{"compound": "ordered Ga0.125Al0.875N", "space_group": "Cm, monoclinic", "system": "Na_Ga defect, an ordered alloy", "method": "HSE06", "nearest-neighbor Na-N distance (charge state 0) [Å]": 2.15, "off-centre displacement of the Na atom at charge 0 [Å]": 0.07}